Calculated properties

oxygen vacancy (V_O) close to the interface between amorphous Al2O3 and amorphous InGa3Zn2O8 (2.3 Å into the amorphous InGa3Zn2O8 from interface 2, total charge +1, reaction: H in the O vacancy → the vacancy + H on a nearby anion) was studied in HSE06 + transition-state theory with a kT/h prefactor (remark: one path at one site in one model; not checked against measurements), where its log10 of the ZPE-corrected forward rate constant in s⁻¹ at 125 °C equals -2.5 and its log10 of the ZPE-corrected forward rate constant in s⁻¹ at 400 °C equals 4.0.
Methoxo(methyl)bis(methylcyclopentadienyl)hafnium adsorbed on a full inhibitor layer of 3-hexyne (bound by hexyne → C6H9* + ½ H2; 3.4 per nm²) on pristine W(110) (1.48 nm² cell) was studied in r2SCAN+rVV10 (remark: not checked against measurements), where its molecular ΔE_ads (negative for binding) equals -0.74 eV.